Crystal  Symmetry  System  Method  Remark  Result
triclinic WMo3STe7  #1  Bi_Te defect (site 7 of 7), 1 of 28 replaced  r²SCAN+rVV10  -  total spin moment ms of the cell 1 μ_B; largest single-site spin moment (m_max) 0.388 μ_B
cubic Y2O3  Ia-3  Nb substituting for Y (site 1 of 2), 1 in 16  DFT-PBEsol  -  total spin moment ms of the cell 2 μ_B; largest single-site spin moment (m_max) 1.031 μ_B
rhombohedral double perovskite Ba2BiTaO6  -  W_Ba defect, 1 of 6 replaced  DFT-PBEsol  -  total spin moment ms of the cell 2 μ_B; largest single-site spin moment (m_max) 0.887 μ_B
cubic ScCoCuIn  #216  neutral In_Cu defect, 32 atoms per supercell  DFT (r2SCAN)  doubtful  total spin moment ms of the cell 13.34 μ_B
α-gallia  #167  Fe_Ga defect, 1 of 16 replaced  DFT (r2SCAN)  -  total spin moment ms of the cell 5 μ_B; largest single-site spin moment (m_max) 4.017 μ_B
SnZnSSe  -  In_Zn defect in a sheet, 1 of 9 replaced  DFT (r2SCAN)  doubtful  total spin moment ms of the cell 0.500 μ_B; largest single-site spin moment (m_max) 0.058 μ_B
cotunnite-type manganese difluoride  -  neutral Vac_F defect (3-fold site), 24 atoms per supercell  DFT-PBEsol  not the ground state  total spin moment ms of the cell 39.03 μ_B; largest single-site spin moment (m_max) 4.393 μ_B
monoclinic Zn2SnSiO6  #5  Bi_Sn defect, 1 of 4 replaced  MS0  -  total spin moment ms of the cell 1 μ_B; largest single-site spin moment (m_max) 0.216 μ_B
tetragonal potassium monouranate  #139  vanadium dopant on a U site, 1 of 5 replaced  DFT-PBEsol  -  total spin moment ms of the cell 1 μ_B; largest single-site spin moment (m_max) 0.104 μ_B
monoclinic SrPS3  #14  Sn_P defect, 25% Sn doping  r²SCAN+rVV10  -  total spin moment ms of the cell 1 μ_B; largest single-site spin moment (m_max) 0.113 μ_B
Sr2SnSe4  Ama2  P substituting for Se (4-fold site), 1 in 16  r²SCAN+D3(BJ)-ATM  -  total spin moment ms of the cell 1 μ_B; largest single-site spin moment (m_max) 0.407 μ_B
monoclinic TiMnO4  #13  neutral Vac_Mn defect, 24 atoms per supercell  BEEF-vdW  not the ground state  total spin moment ms of the cell 5 μ_B; largest single-site spin moment (m_max) 2.501 μ_B